DFT results

Crystal & Method & Remark & Refractive index at 1550 nm \\
\hline
non-crystalline Ge0.39Se0.5S0.11 & r²SCAN with HSE06's shift & a learned potential made the glass & 2.654 \\